Computed values

| Crystal | Theory | Result |
|---|---|---|
| adsorbed CC(C)O on Ru(10-15) | rev-vdW-DF2 | shortest C-Ru distance (adsorbate C, surface Ru) 1.98 Å; shortest O-Ru distance (adsorbate O, surface Ru) 1.99 Å; intra-adsorbate C–C bond length 1.49 Å; carbon–oxygen bond length in the adsorbate 1.33 Å |
| HCO on the Ru/Si-terminated CsCl-type RuSi(110) surface | rev-vdW-DF2 | shortest C-Ru distance (adsorbate C, surface Ru) 2.01 Å; shortest O-Ru distance (adsorbate O, surface Ru) 2.23 Å; carbon–hydrogen bond length in the adsorbate 1.11 Å; carbon–oxygen bond length in the adsorbate 1.25 Å |